Relaxed structures from a DFT study of interstitial C near the interface of nitrided SiO2 on the polar faces of 4H-SiC

They can include metastable forms and reference structures, such as a clean host or a free molecule. Learned potentials proposed many of the starting structures, and made any amorphous part.

A periodic cell (C167H6N26O124Si244, charge -2), relaxed in HSE06:
567
Lattice="10.6704 11.089 0 -11.524 11.089 0 -0.4669 -0.38 26.8402" pbc="T T T"
C -3.522 11.776 0.568
C 7.57 11.781 0.571
C 0.144 7.916 0.699
C -9.485 13.136 0.737
C 1.616 13.143 0.729
C 2.872 18.372 0.718
C -0.207 19.025 0.71
C -0.96 2.928 0.836
C -4.75 6.508 0.769
C -1.38 14.017 0.828
C -5.142 17.599 0.79
C 1.23 5.044 0.912
C 3.437 7.192 0.917
N -2.725 8.778 0.924
N 8.395 8.777 0.929
N 5.424 9.539 0.938
N -5.684 9.554 0.905
N -0.537 10.954 0.937
C 0.803 16.139 0.894
N -0.969 22.048 0.934
N -1.854 5.79 1.045
N -8.636 10.237 0.978
N 2.483 10.287 0.966
N -6.503 12.443 0.963
N 4.6 12.461 0.96
N -4.408 14.682 1.006
N 6.676 14.683 1.01
N -7.306 15.329 1.021
N 3.78 15.364 1.006
N -2.246 16.899 1.046
Si 2.028 8.488 1.102
Si -6.058 7.843 1.311
Si -1.04 9.264 1.343
Si -3.983 9.995 1.284
Si 7.106 9.987 1.292
Si -1.773 12.204 1.333
Si 9.311 12.215 1.334
Si -1.468 20.368 1.329
Si -3.032 7.062 1.422
Si 5.061 7.815 1.397
Si -6.946 10.746 1.397
Si 4.142 10.736 1.387
Si -9.937 11.407 1.386
Si 1.184 11.394 1.384
Si -4.828 12.981 1.377
Si 6.263 12.978 1.382
Si -7.749 13.663 1.394
Si 3.348 13.66 1.384
Si 0.356 14.407 1.444
Si 2.534 16.593 1.45
Si -3.455 18.151 1.431
Si 1.576 19.63 1.36
Si 0.778 3.329 1.453
Si -2.314 4.121 1.466
Si 2.978 5.515 1.467
Si -0.151 6.238 1.484
Si -2.734 15.214 1.462
Si -5.671 15.861 1.456
Si 5.428 15.856 1.459
Si -0.568 17.327 1.497
C -6.095 7.764 3.224
C 1.989 8.509 3.208
C -0.971 9.238 3.246
C -3.962 10.025 3.213
C 7.15 10.022 3.223
C -1.833 12.216 3.238
C 9.269 12.214 3.24
C -1.384 20.319 3.24
C 0.758 3.323 3.323
C -2.256 4.075 3.333
C 2.9 5.542 3.344
C -0.111 6.281 3.34
C -3.111 7.048 3.301
C 5.037 7.775 3.294
C -6.947 10.723 3.282
C 4.156 10.725 3.28
C -9.936 11.459 3.277
C 1.159 11.465 3.275
C -4.804 12.937 3.268
C 6.297 12.933 3.273
C -7.804 13.664 3.293
C 3.297 13.671 3.282
C 0.331 14.415 3.314
C -2.68 15.17 3.328
C -5.653 15.911 3.329
C 5.44 15.909 3.326
C 2.467 16.645 3.318
C -0.531 17.369 3.347
C -3.527 18.139 3.311
C 1.576 19.577 3.256
Si 0.31 1.6 3.903
Si 2.466 3.826 3.938
Si -0.535 4.559 3.937
Si -3.528 5.321 3.937
Si 4.595 6.061 3.931
Si 1.612 6.807 3.89
Si -1.393 7.532 3.915
Si -4.387 8.291 3.875
Si 6.718 8.295 3.907
Si -7.378 8.997 3.883
Si 3.696 8.991 3.862
Si 0.745 9.72 3.873
Si -2.249 10.48 3.865
Si 8.85 10.481 3.868
Si -5.239 11.223 3.898
Si 5.857 11.214 3.899
Si 2.87 11.943 3.903
Si -8.229 11.951 3.914
Si -0.115 12.682 3.899
Si -3.107 13.435 3.906
Si 7.991 13.432 3.911
Si -6.09 14.176 3.914
Si 5.01 14.167 3.912
Si 2.038 14.907 3.927
Si -0.965 15.641 3.938
Si -3.958 16.413 3.941
Si 4.168 17.143 3.921
Si 1.176 17.867 3.927
Si -1.823 18.619 3.926
Si 0.305 20.821 3.893
C 0.308 1.601 5.797
C 2.454 3.825 5.823
C -0.54 4.564 5.819
C -3.533 5.319 5.819
C 4.591 6.056 5.822
C 1.596 6.79 5.804
C -1.404 7.533 5.806
C -4.396 8.278 5.785
C 6.715 8.28 5.81
C -7.379 8.997 5.79
C 3.715 9 5.79
C 0.729 9.735 5.787
C -2.258 10.477 5.772
C 8.847 10.475 5.776
C -5.243 11.222 5.799
C 5.858 11.219 5.803
C -8.228 11.955 5.809
C 2.87 11.957 5.802
C -0.121 12.693 5.793
C -3.106 13.435 5.801
C 7.993 13.432 5.804
C -6.085 14.178 5.806
C 5.013 14.176 5.803
C 2.028 14.917 5.812
C -0.967 15.652 5.819
C -3.958 16.41 5.824
C 4.161 17.146 5.809
C 1.17 17.874 5.816
C -1.825 18.621 5.814
C 0.309 20.819 5.792
Si 0.744 3.331 6.417
Si -2.254 4.079 6.411
Si 2.881 5.563 6.416
Si -0.115 6.303 6.408
Si -3.109 7.046 6.421
Si -6.094 7.778 6.423
Si 5 7.783 6.423
Si 2.013 8.51 6.42
Si -0.97 9.255 6.412
Si -3.962 9.994 6.412
Si 7.139 9.995 6.422
Si -6.95 10.724 6.421
Si 4.146 10.719 6.416
Si -9.936 11.454 6.408
Si 1.16 11.451 6.4
Si -1.828 12.194 6.399
Si 9.272 12.193 6.404
Si -4.812 12.945 6.423
Si 6.287 12.94 6.423
Si -7.79 13.685 6.421
Si 3.308 13.68 6.415
Si 0.316 14.417 6.414
Si -2.685 15.169 6.413
Si -5.666 15.91 6.432
Si 5.434 15.905 6.426
Si 2.458 16.645 6.421
Si -0.547 17.387 6.418
Si -3.535 18.134 6.435
Si 1.589 19.596 6.431
Si -1.398 20.342 6.421
C -1.402 1.101 8.285
C 0.741 3.333 8.303
C -2.265 4.086 8.286
C -5.244 4.818 8.316
C 2.883 5.561 8.303
C -0.128 6.307 8.291
C -3.112 7.042 8.317
C -6.1 7.774 8.316
C 4.998 7.776 8.322
C -9.087 8.508 8.33
C 2.01 8.509 8.328
C -0.975 9.258 8.312
C -3.967 9.991 8.308
C 7.133 9.994 8.318
C -6.953 10.723 8.32
C 4.144 10.724 8.319
C -9.935 11.45 8.29
C 1.163 11.451 8.285
C -1.83 12.19 8.281
C -4.813 12.948 8.316
C 6.285 12.948 8.316
C -7.785 13.689 8.302
C 3.312 13.689 8.296
C 0.315 14.422 8.299
C -2.691 15.175 8.288
C -5.67 15.907 8.323
C 2.457 16.647 8.301
C -0.554 17.394 8.296
C -3.536 18.13 8.329
C -1.399 20.346 8.317
Si -1 2.835 8.868
Si -3.96 3.59 8.935
Si 1.169 5.096 8.889
Si -1.822 5.803 8.93
Si -4.82 6.543 8.942
Si 0.297 8.02 8.949
Si -2.68 8.77 8.937
Si -5.672 9.492 8.946
Si 5.424 9.492 8.95
Si -11.636 10.981 8.939
Si -0.537 10.98 8.932
Si -3.533 11.715 8.934
Si 7.565 11.716 8.939
Si -6.522 12.453 8.941
Si 4.575 12.451 8.939
Si -9.484 13.165 8.89
Si 1.614 13.163 8.886
Si -1.427 13.923 8.866
Si -4.388 14.679 8.939
Si 3.723 15.411 8.947
Si 0.742 16.181 8.89
Si -2.251 16.89 8.937
Si -5.249 17.634 8.949
Si -3.107 19.859 8.946
Si -7.804 7.275 8.957
Si 3.292 7.278 8.957
Si -8.663 10.232 8.957
Si 2.434 10.231 8.953
Si -7.376 15.415 8.951
Si -0.13 19.107 8.955
C -1.01 2.834 10.717
C 1.622 13.155 10.748
C -1.437 13.923 10.715
C -3.956 3.597 10.83
C 1.168 5.108 10.752
C -1.822 5.8 10.833
C -4.821 6.544 10.836
C -2.682 8.779 10.83
C -5.683 9.482 10.846
C -11.63 10.991 10.844
C -0.533 10.992 10.838
C -3.534 11.721 10.832
C 7.565 11.722 10.836
C -6.53 12.453 10.837
C 4.568 12.454 10.836
C -9.475 13.154 10.752
C -4.383 14.686 10.834
C 0.741 16.196 10.751
C -2.249 16.888 10.839
C -5.247 17.633 10.847
C -3.107 19.868 10.839
C -7.816 7.268 10.863
C 3.281 7.27 10.868
C 0.28 8.017 10.86
C 5.416 9.483 10.852
C -8.673 10.227 10.868
C 2.425 10.229 10.867
C -7.375 15.417 10.862
C 3.722 15.416 10.856
C -0.146 19.104 10.864
Si 0.735 3.335 11.14
Si 0.308 14.422 11.139
Si -1.386 1.144 11.435
Si -2.229 4.064 11.434
Si -3.106 7.047 11.426
Si -3.977 9.999 11.448
Si -1.813 12.232 11.431
Si -4.823 12.962 11.437
Si 6.275 12.962 11.437
Si -2.656 15.152 11.436
Si -3.532 18.136 11.436
Si -5.23 4.821 11.471
Si 2.845 5.542 11.491
Si -0.118 6.277 11.484
Si -6.11 7.75 11.487
Si 4.986 7.751 11.496
Si -9.111 8.493 11.485
Si 1.984 8.496 11.483
Si -0.979 9.282 11.467
Si 7.12 10 11.453
Si -6.957 10.725 11.458
Si 4.14 10.726 11.46
Si -9.933 11.483 11.502
Si 1.165 11.484 11.498
Si -7.818 13.69 11.461
Si 3.279 13.688 11.457
Si -5.657 15.911 11.48
Si 2.418 16.628 11.485
Si -0.546 17.364 11.488
Si -1.404 20.369 11.476
C 0.734 3.33 12.865
C 0.306 14.419 12.863
C -1.369 1.173 13.334
C -3.101 7.059 13.288
C -3.992 10.011 13.333
C 7.108 10.011 13.339
C -6.965 10.711 13.348
C -1.798 12.263 13.33
C -4.842 12.975 13.305
C 6.257 12.976 13.305
C -3.526 18.15 13.301
C -2.194 4.051 13.353
C -5.193 4.833 13.383
C 2.821 5.505 13.43
C -0.129 6.254 13.437
C -6.13 7.722 13.407
C 4.965 7.724 13.421
C -9.132 8.483 13.371
C 1.962 8.489 13.367
C -0.992 9.317 13.373
C 4.135 10.714 13.351
C -7.837 13.704 13.37
C 3.26 13.703 13.365
C -2.621 15.141 13.354
C -5.619 15.922 13.396
C 2.394 16.591 13.421
C -0.557 17.341 13.442
C -1.412 20.402 13.385
C -9.934 11.507 13.49
C 1.164 11.51 13.486
Si 0.357 1.843 13.888
Si -2.691 2.359 13.92
Si 2.209 3.739 13.881
Si -0.374 4.386 13.891
Si -3.435 5.333 13.911
Si -1.423 7.585 13.938
Si -7.416 8.981 13.923
Si 3.676 8.986 13.929
Si -2.301 10.558 13.935
Si 8.802 10.556 13.939
Si -5.274 11.252 13.934
Si 5.826 11.254 13.938
Si -0.07 12.931 13.885
Si -3.119 13.449 13.915
Si 1.783 14.826 13.876
Si -0.801 15.471 13.891
Si -3.86 16.423 13.921
Si -6.549 5.963 14.04
Si -4.399 8.264 13.958
Si 6.697 8.267 13.967
Si -8.193 11.98 13.998
Si 2.907 11.981 14
Si -6.104 14.218 13.989
Si 4.993 14.22 13.979
Si -1.848 18.673 13.955
Si 4.549 5.962 14.057
Si 1.564 6.742 14.08
Si -10.38 9.744 14.064
Si 0.708 9.749 14.056
Si 1.136 17.819 14.08
C 0.732 3.303 15.178
C 0.307 14.39 15.175
H -4.387 8.259 15.438
H 6.716 8.264 15.447
O -3.151 5.46 15.523
O -7.614 8.935 15.546
O 3.463 8.955 15.549
O -3.564 16.548 15.534
O -2.708 2.191 15.559
N -1.61 7.787 15.643
O 8.549 10.74 15.573
O -2.562 10.751 15.568
O -7.892 12.062 15.62
O 3.216 12.069 15.623
O -3.142 13.287 15.553
O 4.545 5.672 15.696
N -5.236 11.505 15.674
N 5.872 11.508 15.679
N 4.948 14.203 15.738
O 4.111 16.769 15.677
N -2.018 18.872 15.668
N 0.707 9.446 15.799
N -6.153 14.196 15.751
N 0.311 20.516 15.809
N 1.622 6.819 15.857
N 1.198 17.882 15.86
Si 7.493 11.844 16.182
Si -3.619 11.855 16.176
H 0.716 3.277 16.266
Si -8.969 8.433 16.281
Si 2.102 8.466 16.288
Si -6.477 12.558 16.283
Si 4.633 12.567 16.28
H 0.292 14.361 16.263
Si -2.125 6.338 16.412
Si -2.538 17.418 16.43
O -0.754 5.465 16.677
Si -0.65 8.788 16.673
Si -6.512 15.586 16.738
Si 4.583 15.595 16.714
O -1.17 16.541 16.701
Si -1.044 19.872 16.694
Si 0.591 6.279 17.163
Si 0.177 17.352 17.181
O -4.981 5.2 17.677
O -2.901 6.807 17.718
O 0.007 7.705 17.695
O -3.655 11.987 17.75
O -5.405 16.278 17.711
O -3.309 17.869 17.746
O -0.401 18.779 17.718
O -8.514 8.42 17.808
O 2.537 8.515 17.816
O -1.398 9.68 17.795
O 7.487 11.943 17.759
O -7.596 15.016 17.841
O 3.501 15.037 17.823
O -1.732 20.797 17.825
O -6.638 12.598 17.896
O 4.493 12.628 17.895
Si -4.232 6.364 18.503
Si -4.653 17.451 18.528
O 1.141 5.675 18.576
O 0.711 16.755 18.614
O -5.153 7.683 18.704
O 5.96 7.687 18.701
O -0.12 11.71 18.657
Si -7.546 13.663 18.747
Si 3.569 13.688 18.733
O 0.234 0.686 18.847
O -9.038 13.075 18.917
O 2.081 13.091 18.871
Si -1.1 10.507 19.146
Si 9.995 10.48 19.226
Si -8.649 8.869 19.337
O -5.052 10.341 19.32
O 5.994 10.347 19.305
O -9.073 10.427 19.326
Si -3.92 11.507 19.259
Si 7.176 11.46 19.259
Si 2.433 8.883 19.373
O 2.078 10.463 19.447
Si 1.265 11.865 19.489
Si -9.83 11.842 19.553
Si 5.511 8.846 19.747
Si -5.574 8.852 19.745
O -2.507 10.942 19.741
O 8.539 10.795 19.768
O -3.665 5.781 19.883
O -4.089 16.915 19.932
Si 0.655 6.379 20.005
O -7.169 8.82 19.966
O 3.924 8.765 19.966
Si 0.239 17.479 20.033
O -0.99 6.228 20.052
O 1.386 7.851 20.056
O -4.152 12.849 20.117
O 6.994 12.818 20.104
O -1.395 17.306 20.139
O 0.99 18.94 20.075
O -6.944 13.829 20.221
O 4.156 13.883 20.214
O -0.4 9.889 20.499
O -0.814 20.932 20.571
Si -2.296 5.505 20.706
O -2.156 3.877 20.809
Si -2.74 16.621 20.777
O -2.636 14.991 20.879
O 0.836 12.116 21.038
O -4.922 8.459 21.158
O 6.195 8.488 21.152
O -10.092 11.967 21.155
Si -3.179 2.714 21.302
O 1.121 5.624 21.341
Si -3.664 13.816 21.335
O 0.758 16.779 21.399
Si 0.155 10.807 21.745
Si 4.718 13.737 21.724
Si -10.892 10.712 21.835
Si -6.442 13.687 21.752
O 6.129 14.529 21.814
O -5.039 14.493 21.868
O -3.49 10.403 22.125
O -2.57 6.111 22.16
O 7.644 10.382 22.18
O -6.077 12.16 22.188
O 5.105 12.223 22.153
O -2.982 17.238 22.236
O -2.488 1.836 22.476
Si -4.48 9.197 22.512
Si 6.589 9.214 22.526
O -2.967 12.931 22.497
O 1.274 10.116 22.65
O -1.041 11.214 22.724
O -7.59 14.166 22.743
O -0.571 0.109 22.766
O -9.846 9.943 22.803
O 3.601 14.244 22.756
Si 1.306 5.881 22.947
Si -2.596 11.431 22.982
Si 8.535 11.432 23.006
Si 0.868 16.865 23.006
O 2.271 7.13 23.167
O -5.743 9.82 23.293
O 5.327 9.881 23.261
O -3.73 8.137 23.423
O 1.918 4.483 23.472
Si -3.369 6.572 23.462
O 7.268 8.135 23.469
Si 4.872 11.396 23.532
O 1.424 15.447 23.497
Si -3.824 17.684 23.531
O 1.916 17.998 23.471
Si -6.231 11.329 23.569
O -4.734 5.718 23.654
O -0.128 6.116 23.678
O -5.102 16.736 23.743
O 3.301 11.495 23.769
O -0.514 17.187 23.765
O -7.791 11.29 23.892
Si 3.172 3.683 24.036
Si 2.079 10.465 24.018
Si 2.772 14.762 24.035
Si -9.069 10.364 24.172
O 4.427 7.14 24.528
O -2.936 11.092 24.543
O 2.709 9.154 24.572
O 8.188 11.132 24.571
O -6.516 7.337 24.703
Si 2.837 7.528 24.713
Si 5.243 5.817 24.848
Si -5.806 5.882 24.838
O -2.468 6.416 24.754
Si -8.111 7.523 24.811
O -5.386 11.962 24.816
O 5.718 11.996 24.8
O -7.228 15.599 24.837
O 3.756 15.801 24.783
O -2.864 17.658 24.813
O -8.559 9.049 24.93
O -8.957 13.64 25.026
Si -0.94 6.043 25.075
O -10.015 11.218 25.148
O 1.124 11.261 25.061
O 2.225 13.671 25.09
Si -1.397 17.136 25.123
O -0.086 2.115 25.245
O -0.46 13.265 25.238
O -2.824 2.385 25.388
O -3.227 13.432 25.374
O -1.058 4.464 25.498
O 1.927 6.308 25.525
Si -3.916 11.943 25.533
Si 7.176 11.974 25.537
O -1.558 15.558 25.492
Si 1.406 1.654 25.698
Si 1.023 12.745 25.686
Si -1.355 2.923 25.86
Si -1.774 13.994 25.854
O -0.51 7.2 26.146
O -4.992 5.876 26.223
O -5.455 17.05 26.23
O 2.119 17.806 26.154
O -0.709 18.217 26.156
C 2.394 7.33 26.461
H 0.373 15.768 26.644
H 0.834 4.707 26.664
